DFT results

CaYCo$_2$Ge$_2$ (No. 164); HSEsol; bulk modulus: 92 GPa
ZrAgAl (No. 187); DFT-PBEsol; bulk modulus: 118 GPa
TiVCr4 (F-43m); DFT-HSE06; bulk modulus: 248 GPa
ordered Nb$_{0.5}$Ta$_{0.5}$WMo$_2$ (No. 123); DFT-PBEsol; bulk modulus: 271 GPa
AuAs (No. 11); DFT-PBEsol; bulk modulus: 122 GPa
Ga$_2$AlAs$_3$ (No. 20); DFT-PBEsol; bulk modulus: 70 GPa
HfRuIrAl (No. 216); DFT-PBEsol; bulk modulus: 230 GPa
La3AgAl3Ge2 (P-62m); DFT-PBEsol; bulk modulus: 75 GPa
ordered SbSe$_{1.5}$S$_{0.5}$ (No. 8); HSE06+D3(BJ); bulk modulus: 33 GPa
Sr$_2$GeSe$_3$ (No. 164); DFT-PBEsol; bulk modulus: 51 GPa
HfTaW$_2$Mo$_4$ (No. 123); DFT-PBEsol; bulk modulus: 255 GPa
Sr3CaPt6Zn2 (R3m); PET-MAD-S 1.6 (machine-learned potential); bulk modulus: 107 GPa
Na$_4$GaICl$_4$ (No. 12); DFT-PBEsol; bulk modulus: 23 GPa
ReCu$_4$In (No. 216); DFT-HSE06; bulk modulus: 160 GPa
LiGaS$_2$ (No. 122); PET-MAD-S 1.6 (machine-learned potential); bulk modulus: 46 GPa
Ca2MgNAs (P4/mmm); PET-OMat-S (machine-learned potential); bulk modulus: 66 GPa
ordered Hg$_{0.5}$Mg$_{0.5}$S (No. 156); PET-OMAD-S (machine-learned potential); bulk modulus: 57 GPa
HfRh$_2$Ga (No. 139); DFT-HSE06; bulk modulus: 207 GPa
Zn$_2$SiO$_4$ (No. 121); PET-OMat-S+D3(BJ) (machine-learned potential); bulk modulus: 102 GPa
SnSi$_2$Ge$_3$ (No. 8); DFT-PBEsol; bulk modulus: 70 GPa
CsAgO2 (C2/c); SevenNet-l3i5+D3(BJ) (machine-learned potential); bulk modulus: 27 GPa
Ta3GaC (Cmcm); PET-OMAD-S (machine-learned potential); bulk modulus: 206 GPa
BaYB$_2$O$_6$ (No. 148); SevenNet-0 (machine-learned potential); bulk modulus: 64 GPa
stannite Ag2CdGeSe4 (I-42m); MACE-MPA-0 (machine-learned potential); bulk modulus: 42 GPa